DFT results

| compound | symmetry | case | method | remark | binding energy for single-Br insertion [eV] | effective volume of one added bromine atom [Å³] |
|---|---|---|---|---|---|---|
| Hf2Ti3Si4 | P21/c | interstitial Br | r2SCAN meta-GGA | in a cell of 18 atoms | -4.12 | 24.8 |